DFT results

We ran GGA-PBEsol on ordered Cs<sub>0.25</sub>Rb<sub>0.75</sub>I (Pm-3m) and found that its polycrystalline P-wave velocity is 2.175 km/s, its v<sub>t</sub> (polycrystal) is 1.164 km/s and its θ<sub>D</sub> from elastic constants is 104.5 K.